First-principles data

1. HgGa4As4S in R3m, (11-20) surface, 6.0 Å film: AM05 electron affinity 4.45 eV
2. CrPd4 in I4/m, (110) surface, 8.6 Å film: HSE (remark: not the ground state) net spin moment 0.72 Bohr magnetons per atom
3. tetragonal Sc5CSe4 in I4/m: HSE average DOS within approximately ±0.4 eV of the Fermi level 0.388 states/eV per atom
4. cubic Ti3Zn2N in P4_132, neutral Vac_Zn center, 24-atom supercell: MS0 average DOS within approximately ±0.4 eV of the Fermi level 0.896 states/eV per atom
5. tetragonal CaAl2Se4 in I422, (100) slab, film thickness 14.9 Å: HSE average nearest-neighbor distance ⟨dNN⟩ 2.494 Å, z_max − z_min of the slab's atomic positions 14.12 Å, shortest nearest-neighbor distance 2.383 Å
6. hexagonal ScZrIn in P6_3/mmc, (10-10) slab, film thickness 13.0 Å: HSEsol+SOC (remark: doubtful: it includes the strain energy of another functional's geometry) surface energy γ 1.59 J m⁻²
7. rhombohedral Ti2GaN in R3m: HSE average DOS within approximately ±0.2 eV of the Fermi level 0.341 states/eV per atom, Fermi velocity averaged over the Fermi surface 4.702 10⁵ m/s
8. Zr2N2O in C2/m, (001) surface, 12.2 Å film: r²SCAN IP 5.54 eV
9. tetragonal Rh3CuAl2 in P4/mmm, Si_Al center, 1/8 substitution: r²SCAN ΔE_sub 0.22 eV
10. tetragonal CuAl4 in I4/mmm, (110) slab, film thickness 4.0 Å: PET-MAD-S 1.6 (machine-learned potential) surface energy γ 1.21 J m⁻²
11. orthorhombic Ti3Pt2NiSi3 in Imm2: r²SCAN+rVV10 hole conductivity effective mass (directional harmonic mean) 1.174 m_0
12. W2SnS5Te in Cm: MS-PBEl (remark: doubtful: it includes the strain energy of another functional's geometry) formation energy from the elements -0.29 eV/atom
13. tetragonal Sc2CoAl8 in P4/mmm, neutral Al_i center, 33-atom host supercell, chemical potentials taken from the elemental phases: MACE-MPA-0 (machine-learned potential) formation energy 0.94 eV
14. Sr4TiCoO8 in Cmmm: r²SCAN largest local spin magnetic moment μ_spin 0.831 Bohr magnetons
15. tetragonal La2Ir4CuGa3 in P-4m2, neutral Vac_Ir center (site 1 of 3), 30-atom host supercell, chemical potentials taken from the elemental phases: optB88-vdW (remark: doubtful: it includes the strain energy of another functional's geometry) formation energy 1.12 eV
16. monoclinic Pd7InSb2As2 in C2/m, (001) slab, film thickness 15.1 Å: SCAN+rVV10 (remark: doubtful: it includes the strain energy of another functional's geometry) surface energy γ 1.41 J m⁻²
17. monoclinic Hf2Ti3Ge4 in P2_1/c: HSE (remark: doubtful: it includes the strain energy of another functional's geometry) formation energy from the elements -0.84 eV/atom
18. rhombohedral AgSn2Sb in R-3m, Pb_Sn center, 1/14 substitution: r²SCAN a-axis length 4.259 Å, lattice constant c 20.13 Å, avg. dopant–NN distance (6 neighbors) 3.076 Å, relative change in mean atomic volume 0.662 %
19. rhombohedral Ba2AuO2Br in R-3m, S_Br center, 1/4 substitution: SevenNet-0 (machine-learned potential) ΔE_sub 1.74 eV
20. Al4P2AsSb in P3m1, (11-20) surface, 10.0 Å film: HSE calculated smallest direct gap 1.821 eV
21. RhCoHgGa in F-43m: SOGGA average DOS within approximately ±0.4 eV of the Fermi level 0.890 states/eV per atom, near-EF spin polarization -19.65 %, largest local spin magnetic moment μ_spin 0.263 Bohr magnetons
22. wolframite-type indium vanadate in P2/c, Hf_In center, 1/4 substitution: mBJ net magnetic moment of the simulation cell (spin only) 1 Bohr magnetons, largest local spin magnetic moment μ_spin 0.858 Bohr magnetons
23. monoclinic RhAsP in P2_1, (001) slab, film thickness 13.7 Å: TASK work function φ 4.82 eV
24. K5AuBi2 in R-3m, Na substituting for K (next to 6 Bi and 8 K), 1 in 20: HSE a-axis length 6.048 Å, lattice constant c 29.41 Å, avg. dopant–NN distance (14 neighbors) 3.913 Å, relative change in mean atomic volume -0.881 %